Calculated properties

r2SCAN+rVV10 run on PH3 adsorbed on bare CoSi2(111), ending in a Si-Co-Si trilayer, coverage 0.91 per nm², intact finished: shortest interfacial P-Co bond, adsorbate P to substrate Co = 2.15 angstrom, largest Δd(P-H) on adsorption = -0.003 angstrom
rev-vdW-DF2 run on PH adsorbed on Co(0001) finished: nearest-neighbour P_ads–Co_surf distance = 2.15 angstrom, d_P–H of the adsorbed species = 1.43 angstrom